Within transition-state theory on r2SCAN+rVV10, the reaction Si-CH3 + H2O → Si-OH + CH4 of one molecule with one Si-CH3 bond in organosilicate glass (SiCOH) with one methyl group to three Si (modelled as Si30C10O55H30) (at one 1.83 Å bond picked as typical, with the attacked Si bonded to O at 1.61, O at 1.62, O at 1.64 and C at 1.83 Å, and the leaving C to 3 H and 1 Si at angles of 110°, 111° and 112° to the bond) (remark: not checked against measurements; the glass is a bond-switching model; no tunnelling or back reaction) is found to have a lg A at 900 °C (prefactor A in s⁻¹, incl. ZPVE contribution) of 12.6.
Within harmonic transition-state theory on RPBE//rev-vdW-DF2, the loss of one H atom from adsorbed CH3CH2CH2 to the Ir(111) surface, leaving CH3CHCH2* and H* is found to have a log10(kf/s⁻¹) at 200 °C of 8.6, a log10(kf/s⁻¹) at 300 °C of 9.3, a log10(kf/s⁻¹) at 400 °C of 9.9 and a log10 of the reverse reaction rate per site in s⁻¹ at unit coverages and 300 °C of 7.1.
Within RPBE, oxygen vacancy (V_O) close to the interface between amorphous HfO2 and amorphous InGaZn4O7 (0.9 Å into the amorphous InGaZn4O7 from interface 2, total charge 0, reaction: the O vacancy + H2 → 2 H on its cations) (remark: one path at one site in one model; more than one step, with one saddle converged; not checked against measurements) is found to have a ΔE‡ (forward) of 0.35 eV and a reverse barrier of 0.52 eV.
single-layer ZrS2 stacked on single-layer GaSe in the parallel AbbA CaB arrangement (bottom-up stacking notation, uppercase anions, strained into a commensurate 1×1 cell) was studied in HSE06 on r2SCAN+rVV10 geometries (remark: not checked against measurements), where its valence-band maximum (VBM) energy referenced to the upper vacuum level, at a fraction 0.17 of the path from Γ to K equals -6.276 eV, its fraction of the VBM probability density in layer 1 from the bottom equals 92 %, its fraction of the VBM probability density in layer 2 from the bottom equals 8 %, its conduction band minimum at M relative to the top vacuum level equals -5.045 eV, its share of the CBM partial charge density in layer 1 from the bottom equals 1 % and its share of the CBM partial charge density in layer 2 from the bottom equals 99 %.
CaGe (No. 63) (c < a < b setting) was studied in PBEsol + Boltzmann transport with electron-phonon scattering (remark: the same calculation in r2SCAN missed its lab check on Hall coefficients for a constant mean free path; so anisotropic that a polycrystal's value can lie far from the mean; the functionals disagree on the Hall coefficient's sign), where its low-field Hall coefficient R0 for H ∥ a at T = 295 K equals -7.92 ×10⁻¹⁰ m³/C, its initial slope dρ_H/dB of the ordinary Hall resistivity for B ∥ b at 295 K (negative if electron-like) equals 6.27 ×10⁻¹⁰ m³/C, its low-field ordinary Hall coefficient RH at 295 K for B ∥ c equals 0.325 ×10⁻¹⁰ m³/C and its direction-averaged initial slope dρ_H/dB of the ordinary Hall resistivity at 295 K (negative if electron-like) equals -0.442 ×10⁻¹⁰ m³/C.
A F interstitial defect in AsGeSe (No. 52) (Δμi = 0 for all elements, relative to the elemental phases) was studied in rev-vdW-DF2 with HSE06 band edges (remark: a lower state may be missing; not checked against measurements), where its formation energy with the Fermi level at midgap equals -1.83 eV and its thermodynamically stable charge state at EF = E_VBM + Eg/2 equals -1 e.
Within rev-vdW-DF2, the reaction CNH2* → NH2* + C* on Al-terminated RuAl(100) is found to have a d(C–N) at the transition state for the bond being cleaved of 2.21 Å, a magnitude of the imaginary vibrational wavenumber at the saddle point, slab kept rigid of 233 cm⁻¹, a net adsorbate charge at the transition state from Bader analysis of -2.22 e and a ZPE correction to Ea,fwd of -0.09 eV.
Within r²SCAN, a Zn atom (bonded to 4 O; 2.96 Å from the defect) at interstitial H (charge +1; as a hydroxyl; nearest metals Zn at 2.6 Å, Zn at 2.7 Å, Zn at 2.8 Å, Zn at 3.0 Å and Zn at 3.0 Å) in amorphous ternary oxide containing gallium and zinc in a mole ratio of 1 to 5 (remark: not checked against measurements; a learned potential made the glass; includes a lasting rearrangement of the glass; without the cell's charged background, about 0.2 eV higher per unit of positive charge; with the core hole its sign may differ) is found to have an initial-state Zn 1s binding energy relative to the average for zinc in the defect-free film of -0.27 eV and an initial-state Zn 1s core-level shift (CLS) from the same atom's binding energy in the pristine structure of -0.02 eV.